Calculated properties

With r2SCAN+D4, we obtain for Sc2SBr2 [R-3m, #166] a magnetic moment per atom of 0.00 μ_B/atom. Calculations on Li2SbF5 [Cm, #8] with optB86b-vdW yield a magnetic moment per atom of 0.00 μ_B/atom. Calculations on Gd2TiO5 [Pnma, #62] with r2SCAN+U (remark: the magnetic order is undecided) yield a magnetic moment per atom of 0.00 μ_B/atom. With rev-vdW-DF2, we obtain for Ag2TeS3 [Cc] a magnetic moment per atom of 0.00 μ_B/atom. Calculations on Ca3MgTe4 [Cmmm, #65] with r²SCAN yield a magnetic moment per atom of 0.00 μ_B/atom. With r²SCAN, we obtain for BaPdBi [P-6m2, #187] a magnetic moment per atom of 0.00 μ_B/atom. Calculations on Ba2InOsO6 [Fm-3m, #225] with r²SCAN yield a magnetic moment per atom of 0.00 μ_B/atom. Calculations on Hf6ON [R-3, #148] with optB86b-vdW yield a magnetic moment per atom of 0.00 μ_B/atom. With r²SCAN, we obtain for La5Si3 [I4/mcm] a magnetic moment per atom of 0.12 μ_B/atom. Calculations on zirconium(IV) nitride (Zr3N4) [Cmcm, #63] with r²SCAN yield a magnetic moment per atom of 0.00 μ_B/atom. Calculations on Mg2Ni3Sn2 [R3m, #160] with GGA-PBEsol yield a magnetic moment per atom of 0.00 μ_B/atom. Calculations on Mn2Cr3O12 [P21/c, #14] with r²SCAN yield a magnetic moment per atom of 0.00 μ_B/atom. With HSE06, we obtain for Ag2HgGeS4 [I-42m, #121] a magnetic moment per atom of 0.00 μ_B/atom. With r²SCAN, we obtain for Ba3Y4O9 [R3, #146] a magnetic moment per atom of 0.00 μ_B/atom. With r²SCAN, we obtain for Zr3As [P42/n, #86] a magnetic moment per atom of 0.00 μ_B/atom. With r²SCAN, we obtain for Sc5CO5 [C2/m, #12] a magnetic moment per atom of 0.00 μ_B/atom.